When a (111)-oriented monoclinic TaVO4 surface (space group #13) (outermost layer O, subsurface O and O) is calculated with r2SCAN+U, the specific surface energy is 1.20 J m⁻².